| compound | symmetry | system | theory | calculated Eg [eV] |
|---|---|---|---|---|
| monoclinic Ge1 Hf1 In2 O7 | #8 | (001)-plane biaxial strain: +3% | HSE06@PBE | 3.94 |